Gd₄Bi₂O₉ in P3̄m1 / r²SCAN / energy of formation: -2.85 eV per atom
Lu₁₂Zr₁₁PO₄₁N in P1 / r²SCAN / energy of formation: -3.62 eV per atom
Na₁₁TlRh₆F₃₆ in P3 / r²SCAN / energy of formation: -2.31 eV per atom
Mg₂NiIrAl in I4mm / r²SCAN / energy of formation: -0.49 eV per atom
TiAs₂O₅ in Pbcn / HSE / energy of formation: -1.88 eV per atom
Hf₁₀Pt₃B₁₇ in Amm2 / r²SCAN / energy of formation: -1.05 eV per atom
Ga₂Al₄O₉ in P3̄c1 / HSE / energy of formation: -2.74 eV per atom
Nb3Sb in Pm-3n / r²SCAN / energy of formation: -0.36 eV per atom
Ga₁₆Sn₇GeO₄₀ in Pmm2 / r2SCANh / energy of formation: -1.93 eV per atom
PdRhTe2 in P-3m1 / r2SCAN+rVV10 / energy of formation: -0.37 eV per atom
Pb₄Bi₅Te₅ in Imm2 / r2SCAN+rVV10 / energy of formation: -0.26 eV per atom
SrCa₃LuYHf₈Cu₃Te₆ in I4/mmm / GGA-PBEsol / energy of formation: -0.84 eV per atom